First-principles data

According to r2SCAN meta-GGA, monoclinic In2Sn (C2/m) has a V/N of 26.8 Å3/atom.